Calculated properties

[r2SCAN+rVV10 shifted to the HSE06 gap] Rb6Cl5 (C2/m): theoretical absorption threshold measured from the band-gap energy = 0.23 eV, direct absorption onset at α = 10 μm⁻¹ = 1.03 eV, α_dir(589 nm) = 19 per μm, theoretical maximum power conversion efficiency of a 0.5 μm thick solar cell from direct absorption = 13.0 %
[HSE06+SOC] monoclinic ScSb₃S₆ (P2₁/m): Seebeck coefficient S of the undoped material in its most conductive direction at 600 K = -733 μV/K, undoped Seebeck coefficient along the second-best conducting direction at 600 K = -56 μV/K, undoped Seebeck coefficient along the third-best conducting direction at 600 K = 338 μV/K
[r2SCAN+SOC] orthorhombic VFe₁₄Ge (Cmmm): magnetocrystalline anisotropy energy per unit volume = 0.26 MJ/m³, MAE = 0.021 meV per magnetic atom, magnetocrystalline anisotropy field μ₀H_A = 0.31 T, magnetic hardness parameter √(K/(μ₀M_s²)) = 0.28, theoretical maximum energy product = 439 kJ/m³
[r²SCAN] orthorhombic MoRh₂Ir (Cmcm), iridium-193 Mössbauer spectra: electric quadrupole splitting at the iridium nucleus = -0.63 mm/s, main component Vzz of the EFG tensor at Ir = -3.95 ×10²¹ V/m², Ir quadrupolar asymmetry parameter ηQ = 0.43
[r2SCAN+SOC] Cr3Mn (P4/mmm): magnetocrystalline anisotropy energy per unit volume = 0.074 MJ/m³, MAE = 0.0063 meV per magnetic atom
[r2SCAN with HSE06 band edges] monoclinic GeSi₂O₆ (C2/c), Sb_Ge: donor level (+/0) above Ev = 3.43 eV, donor ionization energy (+/0) = 3.20 eV, acceptor ionization energy (0/−) = 4.15 eV, acceptor level (0/−) below Ec = 2.48 eV
[r²SCAN] orthorhombic La₅IrGe₂N (Cmc2₁): main component Vzz of the EFG tensor at Ir = -35.4 ×10²¹ V/m², Ir quadrupolar asymmetry parameter ηQ = 0.26, size of the Ir NMR quadrupolar coupling CQ = 699 MHz, maximum iridium nuclear quadrupole resonance (NQR) frequency = 354 MHz
[r2SCAN+rVV10] monoclinic AuRhBr₄ (C2/c): main component Vzz of the EFG tensor at Au = -36.6 ×10²¹ V/m², Au quadrupolar asymmetry parameter ηQ = 0.04, size of the Au NMR quadrupolar coupling CQ = 484 MHz, maximum gold nuclear quadrupole resonance (NQR) frequency = 242 MHz
[r²SCAN] orthorhombic Ba₂PtGa₃ (Fmmm): fraction of daylight transmitted by a 10-nm-thick film = 42 %
[r2SCAN with HSE06 band edges] orthorhombic BaZn₂O₃ (Immm), Ba_Zn, under the most favorable growth conditions for the defect (remark: further charges may be stable): midgap formation energy = 2.89 eV
[HSE06] KRuBr5 (P-1): theoretical smallest direct gap = 1.27 eV
[r2SCAN+rVV10] I-42d CuInS2(101) on I-42d AgAlS2(101), fit 2: potential step due to the interface dipole = -0.11 eV
[r2SCAN+SOC] orthorhombic BaCuMnSe₃ (Cmcm): orbital moment per Mn atom (M ∥ c) = 0.020 μ_B, Mn orbital moment for magnetization along the a axis = 0.015 μ_B
[r²SCAN] monoclinic BaAu₂(SO₄)₄ (C2/m): rms displacement u_rms of S along [100] at T = 298 K = 0.153 Å, b-axis RMS displacement of S at 298 K = 0.098 Å, rms thermal displacement of S atoms parallel to c at 298 K = 0.144 Å, rms displacement u_rms of O along [100] at T = 298 K = 0.169 Å, b-axis RMS displacement of O at 298 K = 0.127 Å, rms thermal displacement of O atoms parallel to c at 298 K = 0.165 Å
[r2SCAN with HSE06 band edges] triclinic FeSi₄P₄ (P1), Ge_P, under growth conditions most conducive to the defect, on the 1a site at (0.63, 0.4, 0.12): defect formation energy at the valence band maximum (q = +1) = 0.59 eV
[r2SCAN+SOC] tetragonal NbFeNi₂ (P4/mmm): Fe orbital moment for magnetization along the a axis = 0.039 μ_B
[r²SCAN] monoclinic MnIr₂Te₆ (C2/m): size of the Ir NMR quadrupolar coupling CQ = 159 MHz, maximum iridium nuclear quadrupole resonance (NQR) frequency = 91.5 MHz
[r2SCAN with HSE06 band edges] orthorhombic Ca₂HfO₄ (Pbam), Hf_Ca, under the most favorable growth conditions for the defect (remark: further charges may be stable): midgap formation energy = -2.07 eV
[HSE06+SOC] rhombohedral Li₈Pb₃ (R3̄m): Sa (undoped, 300 K) = 2 μV/K, Sa (undoped, 600 K) = 5 μV/K
[r2SCAN+rVV10] K4Au2SbP (Amm2), 197Au Mössbauer spectrum: electric quadrupole splitting at the gold nucleus = -5.58 mm/s, main component Vzz of the EFG tensor at Au = -52.6 ×10²¹ V/m², Au quadrupolar asymmetry parameter ηQ = 0.07
[r²SCAN] orthorhombic Ca₂IrSi (Amm2): main component Vzz of the EFG tensor at Ir = -18.2 ×10²¹ V/m², Ir quadrupolar asymmetry parameter ηQ = 0.07, size of the Ir NMR quadrupolar coupling CQ = 360 MHz, maximum iridium nuclear quadrupole resonance (NQR) frequency = 180 MHz
[r²SCAN] hexagonal Mg₅Au₃Zn (P6₃/mcm), gold-197 Mössbauer spectra: electric quadrupole splitting at the gold nucleus = -1.09 mm/s, main component Vzz of the EFG tensor at Au = -9.05 ×10²¹ V/m², Au quadrupolar asymmetry parameter ηQ = 0.94
[r²SCAN] orthorhombic IrPtGe₂ (Pmc2₁): main component Vzz of the EFG tensor at Ir = 13.2 ×10²¹ V/m², Ir quadrupolar asymmetry parameter ηQ = 0.55, size of the Ir NMR quadrupolar coupling CQ = 261 MHz, maximum iridium nuclear quadrupole resonance (NQR) frequency = 137 MHz, main component Vzz of the EFG tensor at Pt = 12.8 ×10²¹ V/m², Pt quadrupolar asymmetry parameter ηQ = 0.15
[r²SCAN] Ti3Ir (Immm), 193Ir Mössbauer spectrum: electric quadrupole splitting at the iridium nucleus = 3.11 mm/s, main component Vzz of the EFG tensor at Ir = 20.0 ×10²¹ V/m², Ir quadrupolar asymmetry parameter ηQ = 0.22
[r²SCAN] tetragonal Sr₅Ge₂As (I4/mcm): formation energy from the elements = -0.85 eV atom⁻¹
[r2SCAN+SOC] Cr3NiAs4 (P2/m): Ni orbital magnetic moment (spin quantization axis along [−0.29 0 1]) = 0.046 μ_B
[HSE06] tetragonal zirconium germanate (I4₁/a), Nb_Zr: acceptor ionization energy (0/−) = 4.99 eV, acceptor level (0/−) below Ec = 0.78 eV
[r2SCAN+rVV10] orthorhombic Rb₂TlHgCl₅ (Cmcm): main component Vzz of the EFG tensor at Hg = 10.2 ×10²¹ V/m², Hg quadrupolar asymmetry parameter ηQ = 0.63, size of the Hg NMR quadrupolar coupling CQ = 95.1 MHz, maximum mercury nuclear quadrupole resonance (NQR) frequency = 50.6 MHz
[r2SCAN+rVV10 with HSE06 band edges] P3121 BaZnO2(10-10) on I4/mmm Bi2O2Se(101): conduction band discontinuity ΔEc (positive if higher in BaZnO₂) = 2.37 eV
[r2SCAN+SOC] tetragonal Mn₂CoNi₂PtAl₂ (P4̄m2): magnetocrystalline anisotropy energy per unit volume = 0.10 MJ/m³, MAE = 0.013 meV per magnetic atom
[r2SCAN with HSE06's shift] amorphous Sb29Ge26Te40Se5 (remark: a learned potential made the glass; this method failed a lab check: Tauc gap, between like materials): theoretical optical band gap (Tauc) = 0.459 eV
[r2SCAN+SOC] Zn5Te4Se (P3m1) (remark: The undoped crystal's own electrons and holes change the coefficient by 10 μV/K or more up to 10¹⁸ per cm³ at 900 K, and the second set's often at heavier doping and lower temperature too. Those values hang on the gap, and on giving electrons and holes the same relaxation time. r2SCAN usually makes a gap too narrow. HSE06 gives these bands a gap of 1.22 eV): undoped c-axis Seebeck coefficient at 600 K = -674 μV/K, undoped c-axis Seebeck coefficient at 900 K = -360 μV/K